DFT results

Q: What does r²SCAN give for tetragonal SrCu2O2 [I41/amd]?
A: The heat of formation is -1.5 eV per atom.

Q: What does HSE give for Zr4Ni8AlGaSb2 [C2/m]?
A: The heat of formation is -0.7 eV per atom.

Task: estimate the GGA-PBEsol result for tetragonal YZrAs [I4/mmm].
Answer: heat of formation -1.1 eV per atom

Task: estimate the LDA result for SrZn4O5 [C2/m] (remark: doubtful: it includes the strain energy of another functional's geometry).
Answer: heat of formation -2.0 eV per atom

Q: What does MACE-MPA-0 (machine-learned potential) give for monoclinic ordered HfZr0.5Ti0.5O [C2/m]?
A: The heat of formation is -1.8 eV per atom.

Task: estimate the r²SCAN result for orthorhombic ordered Cs0.5Rb0.5Na2As0.75P0.25 [Fmm2].
Answer: heat of formation -0.5 eV per atom

Task: estimate the PBEsol+D3 result for orthorhombic LaInO3 [Pnma] (remark: doubtful: it includes the strain energy of another functional's geometry).
Answer: heat of formation -2.7 eV per atom

Task: estimate the HSE result for monoclinic Mg2Cd3ZnTe6 [Cm] (remark: doubtful: it includes the strain energy of another functional's geometry).
Answer: heat of formation -0.7 eV per atom

Q: What does BEEF-vdW give for cubic NiPt3Cu12 [Im-3m] (remark: doubtful: it includes the strain energy of another functional's geometry)?
A: The heat of formation is -0.1 eV per atom.

Task: estimate the r²SCAN result for Hf6C3N2O [C2/m].
Answer: heat of formation -1.7 eV per atom

Task: estimate the r²SCAN result for Ti2Si5C7 [R3m].
Answer: heat of formation -0.3 eV per atom

Q: What does PET-OMat-S (machine-learned potential) give for a two-dimensional (2D) nanosheet of monoclinic ordered Hf0.5Zr0.5SeTe [Pm] (1 layer) (remark: doubtful: it includes the strain energy of another functional's geometry)?
A: The heat of formation is -1.1 eV per atom.

Q: What does SevenNet-0 (machine-learned potential) give for orthorhombic WMo2Si6 [Fmmm]?
A: The heat of formation is -0.5 eV per atom.

Q: What does r²SCAN give for InGa2BAs4 [R3m]?
A: The heat of formation is -0.1 eV per atom.

Q: What does LDA give for tetragonal ordered Sr0.5Ca0.5MoO4 [I-4]?
A: The heat of formation is -2.9 eV per atom.

Q: What does GGA-PBEsol give for rhombohedral Ti4Ir2Co [R-3m]?
A: The heat of formation is -0.6 eV per atom.

Q: What does revTPSS give for rhombohedral SrSiO3 [R-3m] (remark: doubtful: it includes the strain energy of another functional's geometry)?
A: The heat of formation is -2.9 eV per atom.
In the lab, SrSiO3 (C2/c) shows a formation enthalpy of -371.2 kcal/mol (single crystal, 298 K).

Task: estimate the HSE06+D3(BJ) result for rhombohedral NiSeS [R-3m] (remark: doubtful: it includes the strain energy of another functional's geometry).
Answer: heat of formation -0.3 eV per atom

Q: What does r2SCAN+D3(BJ) give for rhombohedral ordered Mg0.4Cd0.6S0.6Te0.4 [R3m]?
A: The heat of formation is -0.9 eV per atom.

Q: What does MACE-MPA-0 (machine-learned potential) give for BaSr3Sb2O [I4mm]?
A: The heat of formation is -1.6 eV per atom.

Q: What does rev-vdW-DF2 give for trigonal BaYZn2Ge2 [P-3m1] (remark: doubtful: it includes the strain energy of another functional's geometry)?
A: The heat of formation is -0.6 eV per atom.

Task: estimate the rev-vdW-DF2 result for Hf2ZrSnSe8 [C2/m].
Answer: heat of formation -1.1 eV per atom

Task: estimate the MACE-MPA-0 (machine-learned potential) result for orthorhombic MgV5Ru6 [Immm].
Answer: heat of formation -0.3 eV per atom

Q: What does MS-B86bl give for V2Pd3 [Cmcm] (remark: doubtful: it includes the strain energy of another functional's geometry)?
A: The heat of formation is -0.2 eV per atom.